We ran r2SCAN on defect chalcopyrite CdAl2Te4 [I-4] and found that its mass per unit volume is 4.86 g/cm³, its energy relative to the most stable decomposition products is -22 meV/atom and its cohesive energy E_c is 3.06 eV atom⁻¹. Measurements on it find a density of 5.1 g/cm³ (defect chalcopyrite (uncertain)).

We ran r2SCAN on Ti2N2IBr [Pmm2, no. 25] and found that its mass per unit volume is 4.50 g/cm³, its energy relative to the most stable decomposition products is 6 meV/atom and its cohesive energy E_c is 5.07 eV atom⁻¹.

We ran r2SCAN on MnGa4 [Im-3m] and found that its mass per unit volume is 6.42 g/cm³, its energy relative to the most stable decomposition products is -36 meV/atom, its cohesive energy E_c is 3.06 eV atom⁻¹ and its total DOS at the Fermi energy is 0.22 per eV per atom.

We ran r2SCAN on NiZn [I4_1/amd, no. 141] and found that its mass per unit volume is 8.84 g/cm³, its energy relative to the most stable decomposition products is 95 meV/atom, its cohesive energy E_c is 3.22 eV atom⁻¹ and its total DOS at the Fermi energy is 0.51 per eV per atom.

We ran r2SCAN on matlockite lead chlorofluoride and found that its mass per unit volume is 7.09 g/cm³, its energy relative to the most stable decomposition products is -42 meV/atom and its cohesive energy E_c is 3.70 eV atom⁻¹. When it is measured, the density is 7.21 g/cm³ (matlockite).

When RbCaAs [P4/nmm, no. 129] is calculated with r2SCAN+rVV10, the mass per unit volume is 3.23 g/cm³, the energy relative to the most stable decomposition products is -90 meV/atom and the cohesive energy E_c is 3.08 eV atom⁻¹.

We ran r2SCAN on Tc2PH [P6_3/mmc, no. 194] and found that its mass per unit volume is 8.77 g/cm³, its cohesive energy E_c is 4.86 eV atom⁻¹ and its total DOS at the Fermi energy is 0.551 per eV per atom.

When NaCaTa2O6 [Amm2, no. 38] is calculated with r2SCAN+rVV10, the mass per unit volume is 7.51 g/cm³, the energy relative to the most stable decomposition products is 100 meV/atom, the cohesive energy E_c is 6.71 eV atom⁻¹ and the total DOS at the Fermi energy is 0.18 per eV per atom.

We ran r2SCAN+D4 on IrTe6I3 [R-3c, no. 167] and found that its mass per unit volume is 6.35 g/cm³ and its energy relative to the most stable decomposition products is -21 meV/atom.

When Cs3PdH3 [P4/mmm, no. 123] is calculated with r2SCAN, the mass per unit volume is 4.17 g/cm³, the energy relative to the most stable decomposition products is 44 meV/atom and the cohesive energy E_c is 2.13 eV atom⁻¹.

We ran PBEsol on Hf4AsSe3 [P-6m2, no. 187] and found that its mass per unit volume is 11.27 g/cm³ and its total DOS at the Fermi energy is 0.35 per eV per atom.

When Tc2Be [I4/mmm, no. 139] is calculated with r2SCAN, the mass per unit volume is 9.20 g/cm³, the energy relative to the most stable decomposition products is 89 meV/atom, the cohesive energy E_c is 5.64 eV atom⁻¹ and the total DOS at the Fermi energy is 0.44 per eV per atom.

We ran r2SCAN on CaTi2O4 [Cmcm] and found that its mass per unit volume is 4.44 g/cm³, its energy relative to the most stable decomposition products is 31 meV/atom, its cohesive energy E_c is 6.48 eV atom⁻¹ and its total DOS at the Fermi energy is 0.39 per eV per atom.

We ran r2SCAN on BaHg3 [P6_3/mmc, no. 194] and found that its mass per unit volume is 10.07 g/cm³, its energy relative to the most stable decomposition products is -2 meV/atom, its cohesive energy E_c is 1.35 eV atom⁻¹ and its total DOS at the Fermi energy is 0.65 per eV per atom.

We ran r2SCAN+rVV10 on KSnF3 [R3c] and found that its mass per unit volume is 3.80 g/cm³, its energy relative to the most stable decomposition products is 50 meV/atom and its cohesive energy E_c is 4.11 eV atom⁻¹.

When PdAsTe [P213] is calculated with r2SCAN, the mass per unit volume is 7.94 g/cm³, the energy relative to the most stable decomposition products is 33 meV/atom, the cohesive energy E_c is 3.39 eV atom⁻¹ and the total DOS at the Fermi energy is 0.50 per eV per atom.

When CuBe2BS4 [Pmn2_1, no. 31] is calculated with r2SCAN, the mass per unit volume is 3.21 g/cm³, the energy relative to the most stable decomposition products is 5 meV/atom and the cohesive energy E_c is 4.52 eV atom⁻¹.

When lanthanum gallate (LaGaO3) [Imma, no. 74] is calculated with r2SCAN, the mass per unit volume is 7.23 g/cm³ and the cohesive energy E_c is 6.02 eV atom⁻¹. Measurements on LaGaO3 (perovskite, Pnma) find a density of 7.208 g/cm³ (from unit-cell volume).

When NaAgNb2O6 [R3, no. 146] is calculated with r2SCAN, the mass per unit volume is 5.64 g/cm³, the energy relative to the most stable decomposition products is 9 meV/atom and the cohesive energy E_c is 5.79 eV atom⁻¹.

When YbRh6Si4 [P-6m2] is calculated with r2SCAN, the mass per unit volume is 9.51 g/cm³, the energy relative to the most stable decomposition products is -37 meV/atom, the cohesive energy E_c is 5.85 eV atom⁻¹ and the total DOS at the Fermi energy is 0.70 per eV per atom.

We ran r2SCAN on NaTlSe2 [R-3m, no. 166] and found that its mass per unit volume is 6.29 g/cm³, its energy relative to the most stable decomposition products is 28 meV/atom and its cohesive energy E_c is 2.71 eV atom⁻¹.

When Ag44O15 [P-42m] is calculated with r2SCAN, the mass per unit volume is 8.13 g/cm³, the energy relative to the most stable decomposition products is 27 meV/atom and the cohesive energy E_c is 2.96 eV atom⁻¹.

When SrIrPb3 [I4mm, no. 107] is calculated with r2SCAN, the mass per unit volume is 10.45 g/cm³, the energy relative to the most stable decomposition products is 81 meV/atom, the cohesive energy E_c is 3.76 eV atom⁻¹ and the total DOS at the Fermi energy is 0.32 per eV per atom.

When MgAg2In [Fm-3m, no. 225] is calculated with r2SCAN, the mass per unit volume is 7.87 g/cm³, the energy relative to the most stable decomposition products is -9 meV/atom, the cohesive energy E_c is 2.62 eV atom⁻¹ and the total DOS at the Fermi energy is 0.20 per eV per atom.

When aluminum vanadate (AlVO4) [P2/c, no. 13] is calculated with r2SCAN+rVV10, the mass per unit volume is 4.34 g/cm³, the energy relative to the most stable decomposition products is 32 meV/atom and the cohesive energy E_c is 6.20 eV atom⁻¹.

When KVO3·H2O [P1, no. 1] is calculated with r2SCAN+rVV10, the mass per unit volume is 2.67 g/cm³, the energy relative to the most stable decomposition products is 73 meV/atom and the cohesive energy E_c is 4.67 eV atom⁻¹.

We ran r2SCAN on rhombohedral double perovskite Ba2BiSbO6 and found that its mass per unit volume is 7.41 g/cm³, its energy relative to the most stable decomposition products is -50 meV/atom and its cohesive energy E_c is 4.83 eV atom⁻¹.

When Li3Be2I7 [Cmce, no. 64] is calculated with r2SCAN+rVV10, the mass per unit volume is 4.24 g/cm³, the energy relative to the most stable decomposition products is 21 meV/atom and the cohesive energy E_c is 2.89 eV atom⁻¹.

When hexagonal holmium oxide is calculated with r2SCAN, the mass per unit volume is 9.52 g/cm³ and the energy relative to the most stable decomposition products is 51 meV/atom. In the lab, Ho2O3 (Ia-3) shows a density of 8.41 g/cm³.

When Ba2MoO5 [Pna2_1, no. 33] is calculated with r2SCAN, the mass per unit volume is 6.04 g/cm³, the energy relative to the most stable decomposition products is -35 meV/atom and the cohesive energy E_c is 5.81 eV atom⁻¹.

We ran r2SCAN on NaLiAg2O2 [Ibam] and found that its mass per unit volume is 5.64 g/cm³, its energy relative to the most stable decomposition products is 56 meV/atom and its cohesive energy E_c is 3.30 eV atom⁻¹.

We ran rev-vdW-DF2 on HfClF3 [Cmcm, no. 63] and found that its mass per unit volume is 5.16 g/cm³ and its energy relative to the most stable decomposition products is 76 meV/atom.